We ran r2SCAN on Ag12CuIn3 (P4/mmm) and found that its formation energy is -0.01 eV per atom.
When CdSn3Zn2O6 (Cmm2) is calculated with MS1 (remark: doubtful: it includes the strain energy of another functional's geometry), the formation energy is -1.07 eV per atom.
We ran MACE-MPA-0+D3(BJ) (machine-learned potential) on Sb4O2S2TeSe (P-1) (P-1 order with 100% unlike pairs) and found that its formation energy is -0.70 eV per atom.
We ran r2SCAN on Hf3TiP4 (P2/c) and found that its formation energy is -1.32 eV per atom.
We ran LDA on PuPt2 (Fd-3m) and found that its formation energy is -0.87 eV per atom. Experimentally, it has a formation enthalpy of -190 kJ/mol (298 K, Knudsen effusion mass spectrometry).
We ran HSE06 on Ba2SrCaS4 (P2/m) and found that its formation energy is -2.26 eV per atom.
We ran PET-OMat-S (machine-learned potential) on MgLiP (P4/nmm) and found that its formation energy is -0.70 eV per atom.
When Pb2TiTaO6 (P4/mmm) is calculated with vdW-DF-C09 (remark: doubtful: it includes the strain energy of another functional's geometry), the formation energy is -2.49 eV per atom.
We ran PBEsol on K2CdSn (Cmcm) and found that its formation energy is -0.21 eV per atom.
When Y3Li4Ge4 (Immm) is calculated with vdW-DF2 (remark: doubtful: it includes the strain energy of another functional's geometry), the formation energy is -0.63 eV per atom.
We ran PBEsol on GeSi11 (P31m) and found that its formation energy is 0.01 eV per atom.
We ran PBEsol on BaV2SnO6 (P4/mmm) (remark: doubtful) and found that its formation energy is -2.38 eV per atom.
We ran HSE06 on LuC2 (C2/m) and found that its formation energy is -0.30 eV per atom. Measurements on LuC2 (I4/mmm) find a formation enthalpy of -117 kJ/mol (298 K).
We ran PET-OMat-S (machine-learned potential) on MgGeAs2 (P-4m2) and found that its formation energy is -0.21 eV per atom.
When RuCu7 (Fm-3m) is calculated with HSE06 (remark: doubtful: it includes the strain energy of another functional's geometry), the formation energy is 0.17 eV per atom.
We ran r2SCAN on Zr2TaC2 (C2/c) and found that its formation energy is -0.86 eV per atom.
When Zr4CN (Cmmm) is calculated with optB88-vdW (remark: doubtful: it includes the strain energy of another functional's geometry), the formation energy is -1.12 eV per atom.
When CrRu2ZnCd (Pmmn) is calculated with PBEsol, the formation energy is 0.10 eV per atom.
We ran HSE06 on Gd2Si2O7 (C2/m) and found that its formation energy is -3.31 eV per atom.
We ran PET-MAD-S 1.6 (machine-learned potential) on AgTlGeF6 (F-43m) and found that its formation energy is -2.25 eV per atom.
We ran PBEsol+D3(BJ) on CdAu5P (P4/mmm) and found that its formation energy is 0.01 eV per atom.
We ran MACE-MPA-0 (machine-learned potential) on Nb4N5 (I4/m) and found that its formation energy is -1.00 eV per atom.
We ran MACE-MPA-0 (machine-learned potential) on TaRu6Al5 (Cmmm) and found that its formation energy is -0.70 eV per atom.
We ran PET-OMat-S (machine-learned potential) on YPt2Zn3 (P6/mmm) and found that its formation energy is -0.74 eV per atom.
We ran r²SCAN+rVV10 on C16H8S3 (P2_12_12_1) and found that its formation energy is 0.03 eV per atom.
We ran PBEsol on CdPb3S3Se (Pmmm) and found that its formation energy is -0.50 eV per atom.
When Mn3FeCo4 (I4/mmm) is calculated with MACE-MPA-0 (machine-learned potential), the formation energy is 0.01 eV per atom.
When VHf2SSe5 (Cm) is calculated with optB88-vdW (remark: doubtful: it includes the strain energy of another functional's geometry), the formation energy is -1.24 eV per atom.
When Mg3Pd4Al (I4/mmm) is calculated with r²SCAN+SOC (remark: doubtful: it includes the strain energy of another functional's geometry), the formation energy is -0.78 eV per atom.
We ran BEEF-vdW on CuPS3 (C2/m) (C2/m ordering, 43% unlike pairs) (remark: doubtful: it includes the strain energy of another functional's geometry) and found that its formation energy is -0.01 eV per atom.
When Pt3Ag2Cu2 (C2/m) is calculated with HSE06, the formation energy is -0.06 eV per atom.
We ran r2SCAN on Y2NOCl (P3m1) and found that its formation energy is -2.81 eV per atom.